Calculated properties

[PBEsol] trigonal In3PAsSb (P3m1): bulk modulus = 53 GPa
[PET-OMat-S (machine-learned potential)] trigonal Zn6SSe4Te (P3m1): bulk modulus = 54 GPa
[LDA] cubic Ru (Fm-3m): bulk modulus = 358 GPa; vs lab value: Ru (hcp, P63/mmc): bulk modulus = 320.8 GPa
[LDA] cubic Y3InN4 (Pm-3m), cell parameters taken from Sc3InN4: bulk modulus = 385 GPa
[LDA] orthorhombic ordered In0.5Ga0.25Al0.25Sb (Pmm2): bulk modulus = 51 GPa
[PET-MAD-S 1.6 (machine-learned potential)] thortveitite-type Cd2V2O7: bulk modulus = 94 GPa
[SevenNet-0 (machine-learned potential)] monoclinic Ti3Hf2C2N3 (Cm): bulk modulus = 259 GPa
[MACE-MPA-0+D3(BJ) (machine-learned potential)] rhombohedral ordered Cd0.5Mg0.5S0.5Se0.5 (R3m): bulk modulus = 52 GPa
[MACE-MPA-0 (machine-learned potential)] CsCl-type RuSi (Pm-3m): bulk modulus = 308 GPa
[MACE-MPA-0 (machine-learned potential)] CsCl-type HfPd: bulk modulus = 137 GPa
[PBE+D3] monoclinic Bi4PO4Br (C2/m): bulk modulus = 51 GPa
[PET-OMAD-S (machine-learned potential)] orthorhombic RuC2 (Pmmn): bulk modulus = 271 GPa
[MACE-MPA-0 (machine-learned potential)] tetragonal LaNaTi2O6 (P4/mmm): bulk modulus = 189 GPa
[PBE] tetragonal Ba2ZrSnO6 (P4/mmm), cell parameters taken from Pb2ZrSnO6: bulk modulus = 171 GPa
[MACE-MPA-0 (machine-learned potential)] monoclinic Mg6GeZnSe8 (C2/m): bulk modulus = 63 GPa
[PET-OMAD-S (machine-learned potential)] tetragonal Cs2CuAlCl6 (P4/mmm): bulk modulus = 24 GPa
[r2SCAN+rVV10] As (Cmce) (remark: doubtful: it relaxed to a cell whose proportions differ from the given one's by over 8%): bulk modulus = 32 GPa; vs lab value: As (R-3m): bulk modulus = 59 GPa
[PBE] tetragonal Mn6Ga2CN (P4/mmm): bulk modulus = 220 GPa
[SevenNet-0 (machine-learned potential)] monoclinic Mg2Zn5O7 (Cm): bulk modulus = 125 GPa
[PET-OMAD-S (machine-learned potential)] Sn3Si3C4Ge2 (Cm): bulk modulus = 117 GPa
[SevenNet-0 (machine-learned potential)] tetragonal BaNbMnSb2 (I-4m2): bulk modulus = 52 GPa
[PBE+D3(BJ)] rhombohedral In2Te3 (R-3m), external pressure of 4.5 GPa: bulk modulus = 67 GPa
[rigid-ion Morse (force field)] ZnCr2O4 (I41/amd) (remark: doubtful): bulk modulus = 197 GPa; vs lab value: ZnCr2O4 (spinel, Fd-3m): bulk modulus = 183.1 GPa
[PET-OMat-S (machine-learned potential)] PtPdNi2Ge4 (Pm): bulk modulus = 124 GPa
[PET-OMat-S (machine-learned potential)] orthorhombic ordered Sc0.75Al0.25N (Pmmm): bulk modulus = 205 GPa
[SevenNet-0 (machine-learned potential)] orthorhombic Cs4TlVP4 (I222): bulk modulus = 13 GPa
[SevenNet-l3i5 (machine-learned potential)] monoclinic ordered Ge1.5Si1.5N4 (C2): bulk modulus = 211 GPa
[PBE] fcc Ir (Fm-3m): bulk modulus = 351 GPa; vs lab value: bulk modulus = 355 GPa (fcc, 300 K)
[PBE] rhombohedral Cs4TiGeCl12 (R-3m): bulk modulus = 9 GPa
[PBE] cubic Sn4GeC3 (P-43m): bulk modulus = 90 GPa
[CHGNet 0.3.0 (machine-learned potential)] trigonal LiCrS2 (P-3m1) (remark: not the ground state): bulk modulus = 61 GPa
[PBE] rhombohedral Li2VNbO6 (R-3): bulk modulus = 143 GPa